Simulation summary

We ran r2SCAN on SrPdInGa in R3m, #160 and found that its ωp is 5.23 eV, its Fermi velocity vF (rms) is 6.90 ×10⁵ m/s, its λ × ρ0 is 13.4 ×10⁻¹⁶ Ω m², its lowest plasma frequency ωp is 3.99 eV, its largest principal plasma frequency is 5.75 eV and its ρ0λ along the best axis is 11.9 ×10⁻¹⁶ Ω m².

When Y3Rh2PtSn3 in P-62m, #189 is calculated with r2SCAN, the real relative permittivity (n² − k²) at 633 nm is 7.4 and the imaginary part of the dielectric function at 633 nm is 18.